DFT results

DFT-PBEsol gives NbTaAsP [Pmm2, no. 25] a density of states within about 0.2 eV of the Fermi level of 0.094 states/eV per atom, a shear modulus (Hill average) of 112.2 GPa, a Young's modulus (Hill average) of 282.8 GPa, a Poisson's ratio (Hill average) of 0.261, a longitudinal speed of sound in a polycrystal of 5.984 km/s and a transverse speed of sound in a polycrystal of 3.404 km/s.
DFT (r2SCAN) gives TlSe-type In0.5Ga0.5Te (+2% isotropic strain within the (110) plane) (remark: without LO-TO splitting) a top optical phonon of 221 cm⁻¹.
DFT (r2SCAN) predicts that B-type Sc2O3 [C2/m] (+0.75% uniaxial strain along [001]) has a longest distance from O to its first shell of neighbours of 2.535 Å and a mean transverse strain of -0.197 %.
GW (G0W0 from HSE06) gives ordered Cd0.75Zn0.25S [P3m1, no. 156] a calculated smallest direct gap of 2.617 eV.
DFT (LDA) gives Ta2VRh [P4/mmm] a density of states within about 0.2 eV of the Fermi level of 0.824 states/eV per atom and a mean Fermi velocity of 3.412 10⁵ m/s.
GFN1-xTB (tight binding) gives spinel zinc gallate (-1.5% strain along [111], no Poisson relaxation) an energy relative to the unstrained cell of 1.323 meV/atom and a uniaxial stress, positive in tension of -2.458 GPa.
DFT-PBEsol predicts that Al2InBP4 [R3m, no. 160] has a lattice constant a of 3.765 Å, a lattice constant c of 37.78 Å, a density of 3.259 g/cm³, a mean distance to the nearest neighbour of 2.244 Å, a shortest distance from In to its first shell of neighbours of 2.445 Å and a longest distance from In to its first shell of neighbours of 2.525 Å.
DFT-PBEsol gives LaHfBiO6 [P312] a hole mass (harmonic mean over directions) of 4.264 m_e, a shear modulus (Hill average) of 48.09 GPa, a Young's modulus (Hill average) of 127.7 GPa, an elastic constant C11 of 222.9 GPa and an elastic constant C12 of 119.3 GPa.
EAM (force field) predicts that TiFeNiAl [F-43m] (+4.5% biaxial strain in the (001) plane) has an energy relative to the unstrained cell of 11.48 meV/atom and a mean in-plane stress, positive in tension of 3.145 GPa.
DFT-PBEsol gives Ba3ZrAl2O9 [P-3m1] an energy of formation of -2.9 eV per atom.
DFT-PBEsol predicts that HfBa2O4 [I4/mmm, no. 139] has a lowest optical phonon at the zone centre (negative if imaginary) of 82.01 cm⁻¹, a mean electronic relative permittivity of 4.469, a long-wavelength refractive index (mean over directions) of 2.114 and a birefringence (extraordinary less ordinary index) of 0.032.
HSE12s predicts that InSrN [P4/nmm, no. 129] (remark: without LO-TO splitting) has a top optical phonon of 641 cm⁻¹.
DFT (r2SCAN) predicts that Hg4CdSe2Te3 [I-4m2, no. 119] has a volume of 33 Å³ per atom.
GAM predicts that Cd2KCsCl4Br2 [I4/mmm, no. 139] has a transverse speed of sound in a polycrystal of 1.823 km/s and an elastic Debye temperature of 190.4 K.
PBEsol on HSE06 bands + spin-orbit coupling gives NaBC [P6_3/mmc, no. 194] an electron mobility at 300 K (mean over directions) of 242.3 cm²/(V s), an electron mobility at 300 K (in the basal plane) of 170.8 cm²/(V s), an electron mobility at 300 K (along c) of 385.1 cm²/(V s), a hole mobility at 300 K (mean over directions) of 77.00 cm²/(V s), a hole mobility at 300 K (in the basal plane) of 108.6 cm²/(V s) and a hole mobility at 300 K (along c) of 13.86 cm²/(V s).
DFT-PBEsol predicts that BiMgK [P4/nmm, no. 129] (at a pressure of 2 GPa) (remark: without LO-TO splitting) has a top optical phonon of 263 cm⁻¹.
DFT-PBEsol gives TaRu [Pnma] an electron-phonon coupling constant λ of 0.863 and an electrons' mean free path at 300 K of 2.442 nm.
PBEsol+DMFT gives ordered W0.4Mo0.6C [P-6m2, no. 187] a calculated band gap of 0.0 eV.
hybrid DFT (HSE06) gives Hf2VCN2 [Cm] a calculated band gap of 0.0 eV.
DFT (r2SCAN) predicts that Ga4PAs2Sb [Pmm2, no. 25] has a density of 5.136 g/cm³, a mean distance to the nearest neighbour of 2.435 Å, a lattice constant a of 4.053 Å, a lattice constant b of 8.119 Å, a lattice constant c of 5.714 Å and a mean distance from the Ga site to its 4 nearest neighbours of 2.484 Å.
HLE17 predicts that ZnO (zinc oxide) [P4_2/mnm, no. 136] (+2.4% strain along [001], no Poisson relaxation) has a calculated band gap of 2.5 eV. Measurements on unstrained ZnO (P63mc) find a band gap of 3.3 eV (298 K).
PET-OMAD-S (machine-learned potential) gives Y3LaSb2Se2 [Pm, no. 6] (-1.5% isotropic strain within the (100) plane) a lowest optical phonon at the zone centre (negative if imaginary) of 67.82 cm⁻¹.
DFT-PBEsol gives HgAg2SiOTe3 [Cm, no. 8] a calculated smallest direct gap of 0.446 eV.
PET-OMat-S (machine-learned potential) predicts that Nb2AlC [R3m] has a volume of 15 Å³ per atom.
hybrid DFT (HSE06) predicts that PbHgCu2S2Te2 [Fmm2, no. 42] has a volume of 27 Å³ per atom.
DFT-PBEsol gives SnPt2Sc [I4/mmm, no. 139] a lowest optical phonon at the zone centre (negative if imaginary) of 31.87 cm⁻¹.
DFT-PBEsol predicts that Cu4Mg4AsP3 [I4mm, no. 107] has a calculated band gap of 0.0 eV.
DFT-PBEsol predicts that CsCa2NaCl6 [R3, no. 146] has an energy of formation of -2.3 eV per atom.
DFT-PBEsol predicts that CdSnGeZnSe4 [Pm] has a mean electron mass of 0.21 electron masses.
DFT-PBEsol gives ordered Ga0.75Al0.25N [Pm, no. 6] a static permittivity of 10.
DFT (r2SCAN) predicts that TiAl2BaO6 [R-3, no. 148] (remark: doubtful) has a mean electron mass of 2.60 electron masses.
DFT (LDA) predicts that Mo3Rh2Pt [P3m1] has a volume of 14 Å³ per atom.